Calculated properties

[HSE06] Ge, substitutional W impurity (W(Ge)), at the measured lattice, charge -1, spin 1/2, about D2d symmetry, nucleus: Ge with 4 Ge at 2.45 Å, 6.18 Å from the atom with the most spin, mean of 8 alike (remark: the isotropic part lacks core polarization): ⁷³Ge isotropic HF parameter a = 0.61 MHz, ⁷³Ge axial hyperfine parameter b (defined by A∥ = a + 2b) = 0.06 MHz